Calculations on rhombohedral Mn2MoN [R3m] (+2% (11-20) biaxial strain) with CHGNet 0.3.0 (machine-learned potential) yield a volume of 11 Å³ per atom.
With r2SCAN, we obtain for tetragonal TaVIr2 [P4/mmm] (ordered P4/mmm structure with 0% unlike-atom pairs) a computed band gap of 0.0 eV.
With PBEsol, we obtain for trigonal Ca2In6Cd [P-3m1] a formation energy of -0.3 eV per atom.
With HISS, we obtain for rhombohedral Nb6Fe7 [R-3m] (external pressure of 2 GPa) a magnetic moment of 1.3 μB per atom.
Calculations on triclinic InSeO3H [P-1] (fixed InSeO3F cell) with HSE06 yield a computed smallest direct gap of 3.855 eV.
Calculations on trigonal InGaAlSb3 [P3m1] with PET-MAD-S 1.6 (machine-learned potential) yield a lowest optical phonon at the zone centre (negative if imaginary) of 36.38 cm⁻¹.
With PBEsol, we obtain for CuNi7Sn8 [P-3m1] a volume of 17 Å³ per atom.
With r2SCAN, we obtain for tetragonal TaNbMo8 [P4/m] (+0.5% (100) biaxial strain) a volume of 16 Å³ per atom.